r2SCAN, quasi-harmonic to first order gives Mg4Bi2O9 (P-3c1, #165) a mean linear thermal expansion coefficient at room temperature from r2SCAN of 8.5 ppm/°C, an average linear thermal expansion coefficient from 300 to 1000 K calculated with r2SCAN of 10.4 ppm/°C, a thermodynamic Gruneisen parameter γth at room temperature from the r2SCAN meta-GGA of 1.25 and an αV BT (300 K, r²SCAN) of 3.45 MPa/K. r2SCAN gives Al5Mn2Ti (I4/mmm, #139) an αV/3 at room temperature (r2SCAN, full QHA) of 12.8 ppm/°C and a fraction of the positive contribution to thermal expansion canceled by modes with negative Grüneisen parameters at room temperature (r2SCAN) of 0.00 %.